formula, case, method, remark, ⁷¹Ga NMR quadrupolar coupling parameter C_Q [MHz], η (EFG)
underdense amorphous InGaZnO4 of density 5.24 g/cm³, "Ga atom (bonded to 5 O at 1.87 to 2.17 Å), pristine, quenched model 6", r²SCAN, such values missed their lab check; a learned potential made the glass, 5.6, 0.88